Within HSE06, Ag2HgSnSe2S2 (C2) is found to have a computed energy gap of 0.8 eV.

Within HSE06, thallium neodymium selenide (Tl3NdSe3) (P21/m, No. 11) (remark: 4f levels left out) is found to have a computed energy gap of 1.5 eV.

Within HSE06, HgZn6Ga2S9Cl2 (Imm2, No. 44) is found to have a computed energy gap of 2.7 eV.

GaGeO2(AsO4) (C2, No. 5) was studied in DD-r²SCANH with spin-orbit coupling, where its computed energy gap equals 7.1 eV.

LaNiIr (Imma) was studied in r²SCAN, where its computed energy gap equals 0.0 eV.

dysprosium gallium oxide (Dy3GaO6) (Cmc21, No. 36) was studied in GW (G0W0 from r²SCAN) (remark: 4f levels left out), where its computed energy gap equals 5.9 eV.

Within HSE06, K3Yb(OH)6 (C2/c, No. 15) is found to have a computed energy gap of 5.3 eV.

wurtzite magnesium sulfide (P63mc, No. 186) was studied in HSE06, where its computed energy gap equals 4.6 eV.

silver gold niobium telluride (AgAu2NbTe4) (P-42m, No. 111) was studied in r²SCAN+rVV10, where its computed energy gap equals 1.0 eV.

rubidium vanadium nitride (RbVN2) (C2/c, No. 15) was studied in HSE06, where its computed energy gap equals 2.0 eV.

Sr3ZnIn8I32 (P1) was studied in HSE06, where its computed energy gap equals 2.5 eV.

Within r²SCAN+rVV10, chromium titanium oxide (Cr2TiO8) (P213, No. 198) is found to have a computed energy gap of 2.2 eV.